Calculated properties

K3Sb2 (P4/mbm) by DFT (r2SCAN) → computed bandgap energy 0.00 eV